Calculations on a neutral Hf monovacancy in SrHfZr$_{2}$N$_{4}$ (No. 160) (32-atom supercell, elemental reference states) with PET-OMAD-S (machine-learned potential) yield a defect formation energy of 5.65 eV.